DFT results

amorphous SiO2 film surface with an areal OH density of 4.1/nm², reaction O-H* + Ru(EtCp)2 → O-Ru(EtCp)* + EtCpH (Ru(EtCp)2 = bis(ethylcyclopentadienyl)ruthenium) at a full inhibitor layer of HCOOH (bound by HCOOH + OH* → CHO2* + H2O; 4.1 per nm²), less one molecule per cell,, supercell area 1.45 nm², p_gas = 10 Pa by transition-state theory on rev-vdW-DF2//r²SCAN+rVV10 (remark: not checked against measurements; from a constrained structure, not a true saddle; one patch of a glass that a learned potential made; the slab has a lower form; with estimated vibrations) → Arrhenius activation energy of the reaction from the adsorbed state (250 °C) 2.81 eV, log10 of the rate constant of the reaction from the adsorbed state in s⁻¹ (250 °C) -16.0, log10 of the reverse rate constant in s⁻¹ (250 °C) 6.9, log10 of the reaction probability per collision (250 °C) -28.1